compound & space group & case & method & remark & result & experiment \\
\hline
Sr7CuIr16O48 & P31m & - & DFT (r2SCAN) & - & site magnetic moment (max.) 0.73 Bohr magnetons; saturation magnetization 0.08 T; ferromagnetic stabilization energy relative to the lowest competing magnetic order -33 meV per magnetic atom & - \\
NiAs-type BaO & - & - & evGW0 from r²SCAN & - & smallest direct gap from eigenvalue self-consistent GW0 4.40 eV & BaO (NaCl type, Fm-3m): smallest direct gap = 3.98 eV (single crystal, 2 K, direct gap at X point) \\
tetragonal Ce4Bi2O & I4/mmm, #139 & - & r²SCAN+rVV10 & - & formation energy from the elements -1.5 eV per atom & - \\
α-SnS & Pnma & (100) surface & DFT (r2SCAN) & - & specific surface energy 0.1 J/m2 & - \\
rhombohedral ZrTiC2 & R-3m, #166 & - & DFT (r2SCAN) & - & volume per atom 12 Å³ per atom & - \\
LiW3Si6 & P4/nmm & - & r²SCAN+rVV10 & - & ρ 8.84 g/cm³; E_hull (compound itself excluded from the hull) 73 meV per atom; atomization energy per atom 5.82 eV per atom; density of states at the Fermi energy 0.30 per eV per atom & - \\
orthorhombic Bi2S3 & - & - & DFT (r2SCAN) & - & formation energy from the elements -0.4 eV per atom & formation enthalpy = -143.1 kJ/mol, or -0.2966 eV/atom (orthorhombic, 298 K) \\
rhombohedral Zr3TiC4 & R-3m, #166 & (01-18) surface, slab: large & DFT (r2SCAN) & - & hydrogen adsorption energy calculated with the r²SCAN functional -0.76 eV; nitrogen adsorption energy calculated with the r²SCAN functional -0.67 eV; hydrogen adsorption energy minus nitrogen adsorption energy with the r2SCAN meta-GGA functional -0.09 eV & - \\
marcasite RuP2 & - & - & hybrid DFT (HSE06) & - & calculated Eg^dir 1.78 eV & - \\
tetragonal Co5Pt4 & I4/mmm, #139 & - & DFT (r2SCAN) & - & bulk modulus K 228 GPa & - \\
rhombohedral LaBiAl2O6 & R3, #146 & - & DFT (r2SCAN) & - & volume per atom 11 Å³ per atom & - \\
tetragonal RuIn3 & P4_2/mnm, #136 & - & DFT (r2SCAN) & - & volume per atom 22 Å³ per atom & - \\
HfTiPd6 & P63/mmc & (20-21) surface & DFT (r2SCAN) & - & specific surface energy 2.0 J/m2 & - \\
Ba4Sr2Hf4Nb4O19 & I4/mmm & - & DFT (r2SCAN) & - & volume per atom 14 Å³ per atom & - \\
orthorhombic SiB2CP2 & Cmc2_1, #36 & - & HSE06+D3 & - & formation energy from the elements -0.3 eV per atom & - \\
monoclinic Li2Si4O9 & P2_1/c, #14 & - & DFT (r2SCAN) & - & weighted surface energy of the Wulff shape 0.60 J/m2; dominant facet family's share of the equilibrium crystal shape (ECS) area 73 %; flatness of the minimum-surface-energy crystal shape 5.12 & - \\
monoclinic Ga2SiO5 & P2_1/m, #11 & - & hybrid DFT (HSE06) & - & calculated band gap 5.5 eV & - \\
monoclinic LiReO4 & C2/m, #12 & - & DFT (r2SCAN) & - & net magnetic moment μ 0.0 μ_B/atom & - \\
cubic LiRuAl2 & Fm-3m, #225 & (331) surface & DFT-PBEsol & - & specific surface energy 1.6 J/m2 & - \\
Mg4Cr3TiN8 & R-3m & (01-12) surface & DFT-PBEsol & - & specific surface energy 1.0 J/m2 & - \\
As2Se3 & P21/c & - & the study of doping limits (r²SCAN+rVV10, against HSE06's band edges) & - & n-type Fermi-level limit below EC 0.23 eV; p-type doping limit above the VBM -0.08 eV & - \\
Y2CoSiI2 & R3m & - & DFT (r2SCAN) & - & calculated band gap 0.0 eV & - \\
monoclinic PbCu16Cd8Si7Te8S24 & Cm, #8 & (11-2) surface & DFT (r2SCAN) & may be polar & specific surface energy 0.4 J/m2 & - \\
rhombohedral ScIrAl4GeSi & R3m, #160 & - & DFT (r2SCAN) & - & formation energy from the elements -0.6 eV per atom & - \\